{"compound": "Sc₄AsTe₃", "space_group": "Cmmm, orthorhombic", "method": "r2SCAN", "ρph(300 K) along the best-conducting direction (r2SCAN) [micro-ohm cm]": 36.95}
{"compound": "Hf₅ZrN₅", "space_group": "C2/m, monoclinic", "method": "r2SCAN", "ρph(300 K) along the best-conducting direction (r2SCAN) [micro-ohm cm]": 30.10}
{"compound": "Y₃Bi₂Te", "space_group": "P3̄m1, trigonal", "method": "r2SCAN", "ρph(300 K) along the best-conducting direction (r2SCAN) [micro-ohm cm]": 27.69, "r2SCAN electrical resistivity anisotropy ratio (max/min)": 1.14, "phonon-limited resistivity at 77 K from the Ziman formula (r2SCAN) [micro-ohm cm]": 5.47, "r2SCAN relative temperature coefficient of the electron-phonon resistivity, d(ln ρ)/dT, at room temperature [% per K]": 0.349, "electron transport lifetime τtr at room temperature (Drude model, r2SCAN) [fs]": 12.8, "unscreened plasma frequency ωp from the r²SCAN functional [eV]": 3.63}
{"compound": "Ti₅ON₄", "space_group": "I4/m, tetragonal", "method": "r2SCAN", "ρph(300 K) along the best-conducting direction (r2SCAN) [micro-ohm cm]": 18.80, "r2SCAN electrical resistivity anisotropy ratio (max/min)": 2.05, "phonon-limited resistivity at 77 K from the Ziman formula (r2SCAN) [micro-ohm cm]": 2.30, "r2SCAN relative temperature coefficient of the electron-phonon resistivity, d(ln ρ)/dT, at room temperature [% per K]": 0.420, "electron transport lifetime τtr at room temperature (Drude model, r2SCAN) [fs]": 5.1, "unscreened plasma frequency ωp from the r²SCAN functional [eV]": 5.81}
{"compound": "Hf3MoZn2", "space_group": "Cmmm", "method": "r2SCAN", "ρph(300 K) along the best-conducting direction (r2SCAN) [micro-ohm cm]": 61.47}
{"compound": "Tm₂Zn₁₇", "space_group": "R3̄m, rhombohedral", "method": "r2SCAN", "ρph(300 K) along the best-conducting direction (r2SCAN) [micro-ohm cm]": 15.78}
{"compound": "Sc₂VCo₃", "space_group": "R3̄m, rhombohedral", "method": "r2SCAN", "ρph(300 K) along the best-conducting direction (r2SCAN) [micro-ohm cm]": 13.71}
{"compound": "Zr₂BS MAX phase", "method": "r2SCAN", "ρph(300 K) along the best-conducting direction (r2SCAN) [micro-ohm cm]": 19.62, "r2SCAN electrical resistivity anisotropy ratio (max/min)": 7.99, "phonon-limited resistivity at 77 K from the Ziman formula (r2SCAN) [micro-ohm cm]": 2.78, "r2SCAN relative temperature coefficient of the electron-phonon resistivity, d(ln ρ)/dT, at room temperature [% per K]": 0.423, "electron transport lifetime τtr at room temperature (Drude model, r2SCAN) [fs]": 10.7, "unscreened plasma frequency ωp from the r²SCAN functional [eV]": 4.07}
{"compound": "Y₈As₃S₄", "space_group": "C2/m, monoclinic", "method": "r2SCAN", "ρph(300 K) along the best-conducting direction (r2SCAN) [micro-ohm cm]": 43.61}
{"compound": "CaIn₇", "space_group": "Fm3̄m, cubic", "method": "r2SCAN", "ρph(300 K) along the best-conducting direction (r2SCAN) [micro-ohm cm]": 22.40, "r2SCAN electrical resistivity anisotropy ratio (max/min)": 1.00, "phonon-limited resistivity at 77 K from the Ziman formula (r2SCAN) [micro-ohm cm]": 5.22, "r2SCAN relative temperature coefficient of the electron-phonon resistivity, d(ln ρ)/dT, at room temperature [% per K]": 0.338, "electron transport lifetime τtr at room temperature (Drude model, r2SCAN) [fs]": 3.8, "unscreened plasma frequency ωp from the r²SCAN functional [eV]": 7.62}
{"compound": "ZrTa₂C₃", "space_group": "P3̄m1, trigonal", "method": "r2SCAN", "ρph(300 K) along the best-conducting direction (r2SCAN) [micro-ohm cm]": 19.23, "r2SCAN electrical resistivity anisotropy ratio (max/min)": 1.07, "phonon-limited resistivity at 77 K from the Ziman formula (r2SCAN) [micro-ohm cm]": 2.65, "r2SCAN relative temperature coefficient of the electron-phonon resistivity, d(ln ρ)/dT, at room temperature [% per K]": 0.423, "electron transport lifetime τtr at room temperature (Drude model, r2SCAN) [fs]": 6.0, "unscreened plasma frequency ωp from the r²SCAN functional [eV]": 6.37}
{"compound": "Ti₂HgN", "space_group": "P6₃/mmc, hexagonal", "method": "r2SCAN", "ρph(300 K) along the best-conducting direction (r2SCAN) [micro-ohm cm]": 16.50}